DFT results

compound & symmetry & system & method & remark & result \\
\hline
Ti₂NbN₃ & P3̄m1 & -1.5% biaxial strain in the (0001) plane & PBE & doubtful & energy relative to the unstrained cell 7.398 meV/atom \\
PtNi3 & C2/m & +0.5% uniaxial strain along [001] & PET-OMat-S (machine-learned potential) & - & energy relative to the unstrained cell 0.202 meV/atom; uniaxial stress, positive in tension 1.107 GPa \\
β-Cu₂HgI₄ & - & +2.4% biaxial strain in the (100) plane, other dimensions held & MACE-MPA-0 (machine-learned potential) & - & energy relative to the unstrained cell 4.083 meV/atom; mean in-plane stress, positive in tension 0.744 GPa \\
InGaN2 & P3m1 & +2.4% uniaxial strain along [0001], other dimensions held & PBEsol & - & energy relative to the unstrained cell 7.049 meV/atom; uniaxial stress, positive in tension 7.178 GPa \\
ordered Sr₀.₅Ba₀.₅ZrO₃ & P4/mmm & +6.75% shear strain between [001] and [100] & PBEsol & - & energy relative to the unstrained cell 16.03 meV/atom; shear stress 5.314 GPa \\
ordered Nb₀.₅Ta₀.₅Mo & Fm3̄m & -3% biaxial strain in the (001) plane & SevenNet-0 (machine-learned potential) & - & energy relative to the unstrained cell 19.94 meV/atom; mean in-plane stress, positive in tension -6.123 GPa \\
NiS & Fm3̄m & -0.5% biaxial strain in the (001) plane & CHGNet 0.3.0 (machine-learned potential) & - & energy relative to the unstrained cell 1.615 meV/atom; mean in-plane stress, positive in tension -3.756 GPa \\
Sr₂TiRuO₆ & P4/mmm & +1.2% biaxial strain in the (100) plane & PET-OMat-S (machine-learned potential) & - & energy relative to the unstrained cell 3.323 meV/atom; mean in-plane stress, positive in tension 3.528 GPa \\